## Ti2MoRu (space group P4/mmm)
WC results
mean density of states in a window of roughly ±0.4 eV centred on E<sub>F</sub>: 0.866 states/eV per atom